{"compound": "Al3BP3Sb", "space_group": "Amm2", "method": "MACE-MPA-0 (machine-learned potential)", "modulus of rigidity (Hill average) [GPa]": 40.81, "Hill Young's modulus EH [GPa]": 106.3, "Poisson's ratio from the Hill-averaged bulk and shear moduli": 0.303, "empirically estimated Vickers hardness [GPa]": 6.162, "polycrystalline longitudinal sound velocity [km/s]": 6.784, "S-wave velocity of the polycrystalline material [km/s]": 3.609}
{"compound": "Ca2AlNbO6", "space_group": "Fm-3m", "system": "on the lattice of Sr2AlNbO6", "method": "SevenNet-l3i5 (machine-learned potential)", "modulus of rigidity (Hill average) [GPa]": 82.33, "Hill Young's modulus EH [GPa]": 208.0, "single-crystal elastic constant C11 [GPa]": 249.9, "single-crystal elastic constant C12 [GPa]": 94.64, "single-crystal elastic constant C44 [GPa]": 85.62, "Poisson's ratio from the Hill-averaged bulk and shear moduli": 0.263}
{"compound": "AuCuIrNi5", "space_group": "Immm", "method": "MACE-MPA-0 (machine-learned potential)", "modulus of rigidity (Hill average) [GPa]": 85.91, "Hill Young's modulus EH [GPa]": 225.4, "Poisson's ratio from the Hill-averaged bulk and shear moduli": 0.312, "polycrystalline longitudinal sound velocity [km/s]": 5.024, "S-wave velocity of the polycrystalline material [km/s]": 2.627, "Debye temperature (elastic) [K]": 377.6}
{"compound": "Ti6C5S", "space_group": "C2/m", "method": "SevenNet-0 (machine-learned potential)", "modulus of rigidity (Hill average) [GPa]": 139.9, "Hill Young's modulus EH [GPa]": 351.0, "Poisson's ratio from the Hill-averaged bulk and shear moduli": 0.255, "polycrystalline longitudinal sound velocity [km/s]": 9.376, "S-wave velocity of the polycrystalline material [km/s]": 5.379, "Debye temperature (elastic) [K]": 803.4}
{"compound": "Ca4Pd4AlCd", "space_group": "Pmmm", "method": "PET-OMat-S (machine-learned potential)", "modulus of rigidity (Hill average) [GPa]": 22.37, "Hill Young's modulus EH [GPa]": 59.54, "Poisson's ratio from the Hill-averaged bulk and shear moduli": 0.331, "polycrystalline longitudinal sound velocity [km/s]": 4.089, "S-wave velocity of the polycrystalline material [km/s]": 2.056, "Debye temperature (elastic) [K]": 242.2}
{"compound": "SrAg6Si2", "space_group": "P4/mmm", "method": "PBEsol", "remark": "doubtful", "modulus of rigidity (Hill average) [GPa]": 38.90, "single-crystal elastic constant C33 [GPa]": 140.7, "Poisson's ratio from the Hill-averaged bulk and shear moduli": 0.321, "polycrystalline longitudinal sound velocity [km/s]": 4.303, "S-wave velocity of the polycrystalline material [km/s]": 2.209, "Debye temperature (elastic) [K]": 279.5}
{"compound": "PdS2V", "space_group": "P-6m2", "method": "MACE-MPA-0 (machine-learned potential)", "modulus of rigidity (Hill average) [GPa]": 27.27, "Hill Young's modulus EH [GPa]": 74.45, "single-crystal elastic constant C11 [GPa]": 108.2, "single-crystal elastic constant C12 [GPa]": 50.68, "single-crystal elastic constant C13 [GPa]": 65.09, "single-crystal elastic constant C33 [GPa]": 367.5}
{"compound": "Eu2STe", "space_group": "Pmc2_1", "method": "SevenNet-l3i5 (machine-learned potential)", "modulus of rigidity (Hill average) [GPa]": 14.99, "Hill Young's modulus EH [GPa]": 38.74, "Poisson's ratio from the Hill-averaged bulk and shear moduli": 0.292, "polycrystalline longitudinal sound velocity [km/s]": 2.963, "S-wave velocity of the polycrystalline material [km/s]": 1.605, "Debye temperature (elastic) [K]": 166.1}